Simulation summary

At the PET-MAD-S 1.6 (machine-learned potential) level, AlCd2Ca3 (#123) shows a highest zone-centre vibration of the computed cell of 212.4 cm⁻¹.

At the r2SCAN meta-GGA level, NaAlS2 (C2/c) shows a highest zone-centre vibration of the computed cell of 511.0 cm⁻¹.

At the PET-OMAD-S (machine-learned potential) level, AgBC4PN3 (#160) shows a highest zone-centre vibration of the computed cell of 2264 cm⁻¹.

According to DFT-LDA, Cu2In2TeS3 (C2) has a highest zone-centre vibration of the computed cell of 313.7 cm⁻¹ and an energy of mixing from CuInS2 and CuInTe2 in the I-42d structure of 25.09 meV/atom.

According to DFT (PBEsol), BaMgSe2 (Cm) has a highest zone-centre vibration of the computed cell of 255.4 cm⁻¹.

At the HSE06 hybrid DFT level, ordered LiBa0.5Ca0.5Sb0.5As0.5 (#12) shows a highest zone-centre vibration of the computed cell of 397.9 cm⁻¹ and an energy of mixing from Li2BaCaAs2 and Li2BaCaSb2 in the P-3m1 structure of 14.45 meV/atom.

According to HSE06+D3(BJ), SbSF (#62) has a highest zone-centre vibration of the computed cell of 372.1 cm⁻¹.

According to MACE-MPA-0 (machine-learned potential), Cd3ZnSe4 (I-42m) has a highest zone-centre vibration of the computed cell of 185.4 cm⁻¹.

At the r2SCAN meta-GGA level, wurtzite SiGe (P63mc) shows a highest zone-centre vibration of the computed cell of 412.5 cm⁻¹.

At the r2SCAN meta-GGA level, Y2LuLaO6 (#6) shows a highest zone-centre vibration of the computed cell of 585.2 cm⁻¹ and an energy of mixing from LaYO3 and LuYO3 in the P2/m structure of 4.611 meV/atom.

At the r2SCAN meta-GGA level, silver aluminum diselenide (#31) shows a highest zone-centre vibration of the computed cell of 435.9 cm⁻¹.

According to rVV10, bismuth tellurium bromide (#11) (remark: doubtful: it relaxed to a cell whose proportions differ from the given one's by over 8%) has a highest zone-centre vibration of the computed cell of 146.6 cm⁻¹.

According to HSE06 hybrid DFT, AuK2Cs2Cl3 (#123) has a highest zone-centre vibration of the computed cell of 123.8 cm⁻¹ and an energy of mixing from K4AuCl3 and Cs4AuCl3 in the Pm-3m structure of 27.35 meV/atom.

At the MACE-MPA-0 (machine-learned potential) level, cubic monostrontium ruthenate shows a highest zone-centre vibration of the computed cell of 670.6 cm⁻¹.

At the DFT (PBEsol) level, common salt (#194) shows a highest zone-centre vibration of the computed cell of 203.6 cm⁻¹.

According to SevenNet-l3i5 (machine-learned potential), Au4Ta (#12) (at the lattice parameters of VAu4) has a highest zone-centre vibration of the computed cell of 146.1 cm⁻¹.